Calculations on S on the Sb site (site 2 of 2) in La₄PAsSb₂ in #10 (sublattice concentration 1/8) with r2SCAN meta-GGA yield a DOS near EF (about ±0.4 eV) of 0.146 states/eV per atom. With optB88-vdW, we obtain for Ge substituting for Sn (site 2 of 2) in MgSn4Se5 in C2/m (1 in 12) a DOS near EF (about ±0.4 eV) of 0.049 states/eV per atom. Calculations on Ni on the Co site (site 1 of 2) in MgCo₃O₆ (magnesium cobalt oxide) in #12 (sublattice concentration 1/9) with BEEF-vdW yield a DOS near EF (about ±0.4 eV) of 0.679 states/eV per atom, a spin polarisation of the electronic states near the Fermi level of -30.45 %, a net spin magnetisation per cell of 1.958 Bohr magnetons and a maximum site-projected spin moment of 0.255 Bohr magnetons. With r2SCAN meta-GGA, we obtain for Ru on the Co site (12-fold site) in intermetallic Co₂Al₅ in #194 (sublattice concentration 1/8) a DOS near EF (about ±0.4 eV) of 0.334 states/eV per atom. With r2SCAN+rVV10, we obtain for Ag on the Zn site in intermetallic SrZn₂ in #191 (sublattice concentration 1/24) a DOS near EF (about ±0.4 eV) of 0.655 states/eV per atom. Calculations on a neutral Ta-on-Se antisite defect (3-fold site) in Ta₂SnSe₄ (tantalum tin selenide) in #8 (35-atom supercell) with r2SCAN meta-GGA yield a DOS near EF (about ±0.4 eV) of 0.294 states/eV per atom. With r2SCAN meta-GGA, we obtain for a neutral Cu vacancy (6-fold site) in intermetallic CaCu₂Zn₂ in #139 (30-atom supercell) a DOS near EF (about ±0.4 eV) of 0.435 states/eV per atom. With OFR2, we obtain for D0c Pt₃Al a DOS near EF (about ±0.4 eV) of 0.506 states/eV per atom. Calculations on SrCo₂O₃ (strontium cobalt oxide) in #65 with DFT (PBEsol) (remark: doubtful: it relaxed to a cell whose proportions differ from the given one's by over 8%) yield a DOS near EF (about ±0.4 eV) of 0.791 states/eV per atom, a spin polarisation of the electronic states near the Fermi level of -67.69 % and a maximum site-projected spin moment of 1.313 Bohr magnetons. With HISS, we obtain for BaRh₃Ge₂ (barium rhodium germanide) in #74 a DOS near EF (about ±0.4 eV) of 0.292 states/eV per atom. Calculations on Ti3Te2Se2 in Pm with revTPSS yield a DOS near EF (about ±0.4 eV) of 0.653 states/eV per atom. Calculations on Au on the In site in intermetallic MgAgCuIn in #216 (sublattice concentration 1/8) with sX-LDA yield a DOS near EF (about ±0.4 eV) of 0.193 states/eV per atom. With GFN1-xTB (tight binding), we obtain for Ti₃Se₂ (titanium selenide) in #139 a DOS near EF (about ±0.4 eV) of 2.822 states/eV per atom. Calculations on a neutral Mo-on-Ti antisite defect in TiMo₃S₆Se₂ in #25 (48-atom supercell) with OFR2 yield a DOS near EF (about ±0.4 eV) of 0.271 states/eV per atom. Calculations on Ge on the Se site (site 2 of 4) in 4Hc-TaSe₂ in #186 (12.5% Ge doping) with DFT-LDA yield a DOS near EF (about ±0.4 eV) of 0.617 states/eV per atom. With r2SCAN+rVV10, we obtain for Ba₅V₅O₁₄ (barium vanadium oxide) in #164 a DOS near EF (about ±0.4 eV) of 0.263 states/eV per atom, a spin polarisation of the electronic states near the Fermi level of 96.39 % and a maximum site-projected spin moment of 1.749 Bohr magnetons.